DFT-HSE06 predicts that interstitial Rh in wurtzite GaN (P63mc) (charge +1, spin 1, about C3v symmetry, nucleus: Ga with 4 N at 1.84 to 2.13 Å and 1 Rh at 2.30 Å, 2.3 Å from the atom with the most spin, mean of 3 alike) (remark: the isotropic part lacks core polarization) has a Fermi contact term for ⁶⁹Ga of -38.2 MHz and a Ga-69 dipolar hyperfine constant A_dip (A∥ = A_iso + 2A_dip) of 1.42 MHz.